C$_8$H$_{12}$S$_2$ [No. 64] by r2SCAN+rVV10 -> m$_h$* (∥ b) 1.1 m_e, hole effective mass along the a axis 1.4 m_e, effective hole mass along the crystallographic c axis 1.7 m_e